Simulation summary

When the step running along the [001] direction on the (110) facet of RuAl (space group Pm$\bar{3}$m) (non-reconstructed, one atomic layer in height) is calculated with PBEsol (remark: not checked against measurements; fitted to a few narrow terraces), the A in the step energy per length β(w) = β$_0$ + A/w² (w = terrace width) is 761 meV Å.
When the Si-O hydrolysis step in acidic wet etching of SiO$_2$ (modeled by the Si(OSiH$_3$)(OH)F-OSiH$_3$ cluster) with aqueous H$_3$O⁺ (associative attack at 1 molar etchant, with 3 more water molecules included explicitly) is calculated with LC-ωPBE-D3(BJ)/SMD//B3LYP-D4 (remark: this method missed its lab check; the change with temperature is unreliable; probably too high, as the hydronium must stay beside the bond), the lg(k/s⁻¹) per bond from Eyring theory at 80 °C and c(etchant) = 1 mol/L is -1.3 and the lg(k/s⁻¹) per bond from Eyring theory at 160 °C and c(etchant) = 1 mol/L is -0.7.
When the gas-phase ion-pair formation e⁻ + SiH2F(NsBu2) → SiH2F⁻ + NsBu2⁺ (rearranged) + e⁻ is calculated with ωB97M-V//ωB97X-D3(BJ) (remark: not checked against measurements), the reaction threshold energy from thermochemistry at 0 K is 7.17 eV.
When N in place of one Mo atom in the top plane of the Mo(111) surface (N relaxes off the site) is calculated with BEEF-vdW on rescaled rev-vdW-DF2 geometries (remark: the same calculation in rev-vdW-DF2 missed its lab check on pure metals), the substitution energy E$_{sub}$ with NH$_3$ gas minus 3/2 H$_2$ as the N reservoir and solid Mo as the Mo reservoir is -0.14 eV and the E$_{seg}$ (vs. equivalent site 5.2 Å deep, negative when this site is preferred) is -2.86 eV.